According to r2SCAN, Ca3NiIn3Ge2 in P-62m has an average net Bader charge per Ca atom of 1.35 e, an average net Bader charge per Ni atom of -0.83 e, an average net Bader charge per In atom of -0.14 e and an average net Bader charge per Ge atom of -1.41 e.

At the r2SCAN level, the calcium lanthanum palladium phosphide CaLaPd2P2 in P6_3/mmc, no. 194 shows an average net Bader charge per Ca atom of 1.45 e, an average net Bader charge per La atom of 1.68 e, an average net Bader charge per Pd atom of -0.59 e and an average net Bader charge per P atom of -0.98 e.